First-principles data

Compound & Space group & System & experiment & Method & Remark & Result \\
\hline
SnTi3C2Se2 & P3m1, #156 & at p = 6 GPa & - & N12 & - & density of electronic states g(E) within roughly 0.2 eV on either side of the Fermi level 0.369 states/eV per atom \\
Au2Al2SeS3 & C2 & - & - & DFT (PBEsol) & without LO-TO splitting & top zone-centre optical mode 421 cm-1 \\
LiO2Cl & Cmcm, #63 & - & - & DFT (r2SCAN) & - & calculated band gap Eg 3.09 eV \\
LuVNO & P4/mmm, #123 & (001)-plane biaxial strain: +1.5% & - & DFT (r2SCAN) & - & net spin moment 0.00 Bohr magnetons per atom \\
Na2H4ScO4Cl & P4/nmm & - & - & DFT (PBEsol) & - & Hill shear modulus 12.63 GPa; Hill-averaged Young's modulus 33.30 GPa; C11 41.33 GPa; C12 25.94 GPa; C13 25.63 GPa \\
SnTe2 & P63mc, #186 & - & - & r²SCAN+rVV10 & - & V/N 31.9 Å^3/atom \\
cubic Ba2BiTaO6 & Fm-3m & at 10 GPa & - & DFT (r2SCAN) & - & V/N 15.0 Å^3/atom \\
ScAlPAs & Cm & - & - & hybrid DFT (HSE06) & - & calculated minimum direct band gap 0.743 eV; median optical transition energy 3.562 eV \\
OsNiF6 & R-3, #148 & - & - & AM05 & - & calculated band gap Eg 0.00 eV \\
Hg2Be5S7 & I-4m2, #119 & - & - & DFT (PBEsol) & - & V/N 16.9 Å^3/atom \\
Pb2Zr3O8 & C2/m, #12 & (010)-plane biaxial strain: +0.5% & - & DFT (r2SCAN) & - & calculated band gap Eg 3.62 eV \\
IrBiTe & Pmn21, #31 & - & - & DFT (r2SCAN) & - & enthalpy of formation -0.29 eV/atom \\
Sc6SeTe8 & P3m1, #156 & - & - & r²SCAN+rVV10 & - & V/N 29.5 Å^3/atom \\
K2TaRuO6 & Fm-3m, #225 & - & - & MACE-MPA-0 (machine-learned potential) & not the ground state; without LO-TO splitting & top zone-centre optical mode 810 cm-1 \\
ZrV3Co4Ge4 & Pm, #6 & in the unit cell of V3WCo4Ge4 & - & DFT (r2SCAN) & - & density of electronic states g(E) within roughly 0.4 eV on either side of the Fermi level 0.730 states/eV per atom \\
Ba2ScNbO6 & Amm2 & -4.5% biaxial strain in the (010) plane, other dimensions held & unstrained Ba2ScNbO6 (phase not stated): static permittivity = 35.7 (ceramic, microwave) & DFT (PBEsol) & doubtful & static dielectric constant 44.1 \\